Calculated properties

Within r2SCAN, an O atom (bonded to 1 In, 1 Ga and 1 Zn; 2.79 Å from the defect) at an O vacancy holding one H (charge +1; as H on metal; the missing O was bonded to 3 In; nearest metals In at 2.0 Å, In at 2.1 Å, In at 2.4 Å, Ga at 3.1 Å and Zn at 3.3 Å) in amorphous In-Ga-Zn oxide (In:Ga:Zn = 2:3:1) (remark: not checked against measurements; a learned potential made the glass; without the cell's charged background, about 0.2 eV higher per unit of positive charge; with the core hole its sign may differ) is found to have an initial-state O 1s core-level binding energy shift relative to the O average in the defect-free film of -0.42 eV and an initial-state O 1s core-level binding energy shift relative to the same atom in the defect-free structure of 0.23 eV.
Within RPBE//rev-vdW-DF2, the reaction Hf(N(CH3)2)3(Cp)* → Hf(cyclo[CCHCHCHCH])(N(CH3)2)3* + H* on Hf/N-terminated HfN(100) is found to have an ETS relative to the gas-phase reactant of 1.46 eV.
Within HSE06, Fe_Al in wurtzite AlN [P63mc] (charge 0, spin 5/2, about C3v symmetry, nucleus: N with 4 Al at 1.89 to 1.90 Å, 3.07 Å from the atom with the most spin) is found to have a nitrogen-14 hyperfine interaction tensor eigenvalue closest to zero of -0.17 MHz, a principal component of A(¹⁴N) with the second-largest magnitude of -0.17 MHz, a ¹⁴N hyperfine A-tensor eigenvalue with the largest absolute value of 0.57 MHz and a core-polarization contribution to the ¹⁴N isotropic hyperfine coupling constant of -0.08 MHz.
dicobalt hexacarbonyl tert-butylacetylene adsorbed on GaN(0001), with NH2 on three in four of the top Ga atoms and NH3 on the rest (coverage 0.95 per nm², intact) was studied in r2SCAN+rVV10 (remark: not checked against measurements; the slab has an unscreened polarization field), where its adsorption energy (negative if bound) equals -0.91 eV.
TiO2 in the anatase structure with Ti-site substitution of 1 C per 16 f.u. (stress-free, space group P1, the ideal anatase cell's axes a ≤ b, single domain at 0 K and fixed strain) was studied in r2SCAN+rVV10 with PBEsol's Born charges and ε∞ (remark: this method missed its lab check; the cell is polar, so this may be a frozen ferroelectric's response), where its secant permittivity along b between ±1 MV/cm equals 50.3, its induced polarization along b at 1 MV/cm (stiffer sense) equals 4.27 μC/cm², its charged energy density for a b-axis field of 1 MV/cm with the dielectrically stiffer polarity equals 2.11 J/cm³, its b-axis polarisation at 1 MV/cm relative to zero field (softer sense) equals 4.46 μC/cm² and its ESD at 1 MV/cm along b (softer bias polarity) equals 2.23 J/cm³.
Within r2SCAN, a Ga_Si-Se_Si pair in diamond cubic Si [Fd-3m] (in its lowest form at each charge) is found to have a relaxation volume of the defect with charge 0 of 7.0 Å^3, a dE_f/dε for biaxial strain in the (001) plane, tension positive, q = 0 of -54 meV/%, a strain derivative of the defect formation energy for uniaxial stress along [110] (tensile strain positive), charge state 0, minimum over defect orientations of -38 meV/% and a maximum ∂E_form/∂ε over orientations, uniaxial tension along [110] with lateral relaxation, charge state 0 of -12 meV/%.
The etch step (*N)2SiF2 + HF(g) + H2O(g) → (*N)SiF3 + *NH + H2O(g) (HF breaking the Si-N back bond, with H2O as the proton's relay; once the site has reacted with 1 HF) on amorphous Si3N4 functionalized with NH2 (4.3/nm²) and NH (4.3/nm²) (at the Si that starts bonded to F at 1.59, F at 1.60, N at 1.71 and N at 1.73 Å, whose 1.71 Å bond breaks, 1.16 nm² cell) was studied in r2SCAN+rVV10 (remark: its edge-sharing tetrahedra may be unusually reactive; one patch of a glass that a learned potential made; one site of one small amorphous model; the surface is metastable, as it has a lower form), where its zero-point contribution to ΔE_rxn from separated reactants to separated products equals 0.12 eV.
A Zn atom (with a share of the trapped electrons; neighbours O at 1.93, 2.01 and 2.09 Å; nearest metal In at 2.62 Å; 4.12 Å from the defect) at interstitial H (charge -1; as a hydroxyl; nearest metals Ga at 2.4 Å, In at 2.5 Å, Ga at 2.5 Å, Zn at 2.6 Å and Zn at 2.6 Å) in amorphous In-Ga-Zn oxide (In:Ga:Zn = 5:1:6) was studied in r2SCAN (remark: such values missed their lab check; a learned potential made the glass; it may ionize in a larger cell; metals trap two of the electrons, and in HSE06 such forms are almost never as stable as charge +1; includes a lasting rearrangement of the glass; the sign means little, as η is near 1), where its nuclear quadrupole coupling constant C_Q of ⁶⁷Zn equals -15.3 MHz and its EFG tensor asymmetry equals 0.96.
Within r2SCAN+rVV10, the band of the umbrella of CH3 bonded to C (one mode per cell) at the reacting site after the step O-H* + O-Si(nPr)Cl2* → (O)2Si(nPr)Cl* + HCl (earlier: Si(nPr)Cl3 binds at O-H and loses Cl as HCl) on amorphous SiO2 surface model (OH coverage = 4.1 nm⁻²) (1.5 nm² cell) (remark: not checked against measurements; one small patch, and a learned potential made the glass; the product may have lower forms) is found to have an IR intensity per cell from the dynamic dipole normal to the surface of 1.4 km/mol.
Within r2SCAN+rVV10, a free-standing (100) film of 6 cation layers cut from β (C2/m) Ga2O3 (indexed on a 12.2 × 3.0 × 5.8 Å cell, 2×1 cell, with 5 H2O taken up on each face per 35 Å² cell) (remark: not checked against measurements) is found to have a tensile surface stress along the 6.08 Å in-plane lattice vector (compression negative) of 0.08 N/m, an in-plane surface stress normal to the 6.08 Å lattice vector (positive = tensile) of 1.75 N/m and an abs. shear surface stress (along the 6.08 Å cell axis) of 0.00 N/m.
Within r2SCAN + harmonic transition-state theory, a single He atom inserted into amorphous MoN (mean over cells, no tunneling) (remark: not checked against measurements; an unconverged hop may be higher; the chain of hops may not join up in DFT; a lower path may have been missed; for H in metallic glasses such barriers are mostly above the measured ones; a learned potential made the glass; may be off by several orders of magnitude) is found to have a log₁₀(D/m² s⁻¹) at 25 °C of -57.4, a log₁₀(D/m² s⁻¹) at 100 °C of -47.2 and a log₁₀(D/m² s⁻¹) at 400 °C of -29.1.
[WO2(OH)2(H2O)2](aq) + C7H6O3 ⇌ [WO(C7H4O3)(OH)2(H2O)](aq) + 2 H2O (ligand, in any protonation state: salicylate) was studied in r2SCAN-D4/SMD//B3LYP-D4 with no outer waters (remark: not checked against measurements, and ωB97M-V/SMD's mean absolute error on binding constants is 9.3 log units), where its log10 equilibrium constant (25 °C) equals 0.9.
a shorted capacitor of tetragonal (P42/nmc) HfO2 (100) between Ru(0001) electrodes (8 cation planes thick, clamped to the polar phase's lattice, pseudocubic indices, fourfold axis in the plane along the polar phase's long axis, hcp Ru strained to fit the film, abrupt single-domain model, at the narrower of its two interfaces) was studied in r2SCAN+rVV10 (remark: not checked against measurements; the electrode is strained by up to 6.4%; the film's middle turned polar; the film reconstructed here), where its area-normalised count of contacts from film oxygen to electrode ruthenium equals 10.2 per nm², its d_min(O_film–Ru_electrode) equals 2.10 Å, its mean interfacial bond length between film O and electrode Ru equals 2.18 Å, its area-normalised count of contacts from film hafnium to electrode ruthenium equals 31.8 per nm², its d_min(Hf_film–Ru_electrode) equals 2.71 Å and its mean interfacial bond length between film Hf and electrode Ru equals 3.25 Å.
One H2 molecule in Sc2O3 glass (at one cell's lowest site, centred 2.11 Å from the nearest atom of the undisturbed glass, closest contact H to O 2.06 Å) was studied in r2SCAN+rVV10 (remark: not checked against measurements; a learned potential made the glass; bonds of the glass change; for the intact gas, which may also react with the glass), where its ΔE_sol (free gas → dissolved state, negative if exothermic) equals 0.14 eV and its zero-point energy correction to the solution energy equals 0.14 eV.
A C atom (bonded to H and 2 C, and to Rh of the surface; one of 3 alike) of intact adsorbed Ru(EtCp)2 on adsorbate-free Rh(111) (coverage 1.01 per nm²) was studied in r2SCAN on r2SCAN+rVV10 geometries (remark: partly dissociated, with a bond stretched by over 18%), where its ground-state partial charge on C from Bader analysis equals -0.08 e, its atoms-in-molecules (AIM) charge on C with the core vacancy present and its charge counted equals -1.15 e, its adsorbate's uptake of Bader electrons in response to core ionisation (overstates the charge transfer) equals 0.90 and its range (max − min) of C 1s shifts over like atoms in the initial-state approximation equals 0.10 eV.
An O atom (of a hydroxyl; neighbours Zn at 2.10 Å (which has 4 O), In at 2.17 Å (5 O), In at 2.65 Å (6 O); H at 0.974 Å; 0.97 Å from the defect) at interstitial H (charge +1; as a hydroxyl; nearest metals Ga at 2.4 Å, Zn at 2.5 Å, In at 2.6 Å, In at 3.1 Å and Zn at 3.1 Å) in a-InGaZnO4 obtained at a quenching rate of 3 K ps⁻¹ was studied in r2SCAN ΔSCF (remark: a learned potential made the glass; without the cell's charged background, about 0.2 eV higher per unit of positive charge), where its ΔBE(O 1s) relative to the O mean in the defect-free film equals 1.53 eV.
Within harmonic transition-state theory on r2SCAN+rVV10//rev-vdW-DF2, the reaction N2H4* → 2 NH2* on Ru(10-15) precovered with 1.8 (EtCp) per nm² (1.69 nm² cell) (remark: the same calculation in rev-vdW-DF2 missed its lab check on clean surfaces' barriers) is found to have a log10 k_fwd (s⁻¹) at 200 °C of 11.4, a log10 k_fwd (s⁻¹) at 300 °C of 11.8, a log10 k_fwd (s⁻¹) at 400 °C of 12.0 and a log10(k_rev/s⁻¹) at 300 °C, per site at unit coverages of -14.5.
Within HSE06, a Li_Zn-Li_Zn pair in wurtzite ZnO (charge -1, spin 1/2, about C1 symmetry, nucleus: O with 3 Zn at 1.93 to 1.94 Å and 1 Li at 1.95 Å, 3.0 Å from the atom with the most spin) is found to have a local p-channel spin population (PAW-sphere projection) of 0.031 electrons.
a free-standing (101) slab of tetragonal (P42/nmc) Hf0.5Zr0.5O2 with 6 cation layers (indexed on a 3.6 × 3.6 × 5.2 Å cell, Hf and Zr in alternate planes, bare, doped with 2 In for Hf and 1 O vacancy per 45 Å² cell, dopants in the outermost cation layer) was studied in LDA on r2SCAN+rVV10 geometries (remark: the same calculation in r2SCAN+rVV10 missed its lab check; includes the doped film's leaving its phase; the doped film is only metastable with the dopants in the middle; includes a rearrangement of a face with the dopants in the middle), where its In segregation energy relative to the film center, negative when favorable equals -0.800 eV per In.
the surface reaction Al(CH3)2Cl* → Al(CH3)2* + Cl* on RhAl (110), Al/Rh-terminated, carrying 5.9 Cl per nm² beforehand (1.01 nm² cell) was studied in harmonic transition-state theory on r2SCAN+rVV10//rev-vdW-DF2 (remark: the same calculation in rev-vdW-DF2 missed its lab check on clean surfaces' barriers; only an estimate, as no saddle converged; may be too fast, as any rise to the separated fragments isn't counted), where its log10(reaction probability per collision from the gas) at 300 °C, site blocking by the layer ignored equals -3.1.
Within harmonic transition-state theory on optB88-vdW//rev-vdW-DF2, the reaction ZrCl4* + AlI3* → AlClI3* + ZrCl3* on D0₂₃-structured ZrAl3(110) with Al termination (remark: the same calculation in rev-vdW-DF2 missed its lab check on barriers; a lower path, on which other bonds change too, may exist; a much lower path may exist; further bonds break past the saddle) is found to have a log10 of the forward rate coefficient in s⁻¹ per surface site at 200 °C, for unit coverages of the reactants of -9.0, a log10 of the forward rate coefficient in s⁻¹ per surface site at 300 °C, for unit coverages of the reactants of -5.1, a log10 of the forward rate coefficient in s⁻¹ per surface site at 400 °C, for unit coverages of the reactants of -2.3 and a log10(k_rev/s⁻¹) at 300 °C, per site at unit coverages of 6.9.
A Si_Hf-Ti_Hf pair in monoclinic HfO2 [P21/c] (in its lowest form at each charge) was studied in HSE06 (remark: it may have changed its form; not checked against measurements), where its E_form(ε_biax = -2%) − E_form(ε_biax = 0), (001) plane, q = 0 equals -719 meV.
Ta_Ga in cubic GaAs (charge 0, spin 1, about Td symmetry, nucleus: Ga with 4 As at 2.45 to 2.46 Å, 4.04 Å from the atom with the most spin, mean of 12 alike) was studied in PBEsol on HSE06 geometries (remark: the isotropic part lacks core polarization), where its gallium-69 contact hyperfine constant equals 93.6 MHz and its axial hyperfine coupling constant b of ⁶⁹Ga (with A∥ = a + 2b) equals 2.16 MHz.
a single Re adatom on Ir(100) was studied in r2SCAN+rVV10 (remark: this method missed its lab check on metal adatoms), where its adsorption energy relative to the free atom (negative = bound) equals -7.064 eV.
An O atom (bonded to 1 Ga and 3 Zn; 3.38 Å from the defect) at an O vacancy (charge 0; the missing O was bonded to 2 Ga and 2 Zn; nearest metals Zn at 2.1 Å, Ga at 2.2 Å, Ga at 2.2 Å, Zn at 2.3 Å and Ga at 3.5 Å) in amorphous Ga-Zn oxide (Ga:Zn = 2:1) was studied in r2SCAN (remark: not checked against measurements; a learned potential made the glass; with the core hole its sign may differ), where its initial-state O 1s core-level binding energy shift relative to the O average in the defect-free film equals 0.01 eV and its initial-state O 1s core-level binding energy shift relative to the same atom in the defect-free structure equals -0.12 eV.
Within harmonic transition-state theory on optB88-vdW//rev-vdW-DF2, HI(a) → H(a) + I(a) on the Mo(110) surface predosed with fluorine to a coverage of 10.7 atoms/nm² (1.12 nm² cell) (remark: the same calculation in rev-vdW-DF2 missed its lab check on clean surfaces' barriers; the layer has a lower arrangement that the search missed; the layer rearranges into a higher form than its reference, and a lower one may exist; any barrier to entering the layer is left out; the saddle is mainly another motion than the bond's breaking) is found to have a log10(reaction probability per collision from the gas) at 300 °C, site blocking by the layer ignored of 0.0.
Within DD-RSH-CAM, Cd_Zr in hafnium zirconium oxide HfZrO4 [P-1] (an ordered alloy) is found to have a Cd–O nearest-neighbour bond length for charge +1 of 2.14 Å, a distance of the Cd atom from the lattice site, charge +1 of 0.30 Å, a Cd–O nearest-neighbour bond length for charge 0 of 2.16 Å, a distance of the Cd atom from the lattice site, charge 0 of 0.24 Å, a Cd–O nearest-neighbour bond length for charge -2 of 2.17 Å and a distance of the Cd atom from the lattice site, charge -2 of 0.07 Å.
the bimolecular gas-phase abstraction step GeH3 + AlCl3 → GeH3Cl + AlCl2 was studied in r2SCAN-D4//ωB97X-D3(BJ) (remark: the same calculation in ωB97M-V missed its lab check on activation energies; the saddle lies below the separated products), where its activation enthalpy at 298 K relative to the separated reactants on the doublet surface equals 49.4 kJ mol⁻¹.
Within PBEsol, the band of the symmetric C-H stretch of CH3 bonded to Si (2 modes per cell) at the reacting site after the step O-H* + O-SiMe2(NMe2)* → (O)2SiMe2* + HNMe2 (earlier: SiMe2(NMe2)2 binds at O-H and loses NMe2 as HNMe2) on hydroxylated α-Al2O3(0001) surface with 15.3 bridging OH groups per nm² (1.4 nm² cell) (remark: not checked against measurements; the product may have lower forms; rough, from few k-points) is found to have an integrated IR absorption intensity per cell, summed over both in-plane polarisations of 1.6 km/mol.
Within HSE06 on r2SCAN geometries, GaP:Cd (F-43m, N_Cd = 7.7×10²⁰ cm⁻³, 3.12% of Ga sites) (periodic array of neutral dopants, at the undoped r2SCAN lattice, no spin-orbit coupling) (remark: this method missed its lab check) is found to have a computed shift in bandgap energy from the undoped to the doped crystal (host-like band edges) of -0.086 eV.
The reaction O-H* + Zr(NEt2)4 → O-Zr(NEt2)3* + HNEt2 (first ligand exchange) on monoclinic ZrO2(-111) hydroxylated to 4.5 bridging OH/nm² (1.33 nm² cell) was studied in RPBE//r2SCAN+rVV10 (remark: not checked against measurements; includes a rearrangement of the surface), where its E_ads before reaction (negative = bound) equals 1.18 eV.
Within r2SCAN, an O atom (bonded to 2 Ga and 1 Zn; 3.23 Å from the defect) at an O vacancy (charge +2; the missing O was bonded to 3 Ga; nearest metals Ga at 1.9 Å, Ga at 2.8 Å, Ga at 2.9 Å, Ga at 3.1 Å and Ga at 3.6 Å) in non-crystalline Ga-Zn oxide of metal composition Ga:Zn = 5:1 (remark: such values missed their lab check; a learned potential made the glass; includes a lasting rearrangement of the glass) is found to have a C_Q (e²qQ/h) of ¹⁷O of 6.25 MHz and an EFG tensor asymmetry of 0.31.